DFT results

Fe5Co3 in P4/mmm, #123, neutral Fe antisite on the Co site (site 2 of 2), 32-atom supercell, Fe-rich conditions
functional: PET-OMat-S (machine-learned potential)
energy of formation: -0.03 eV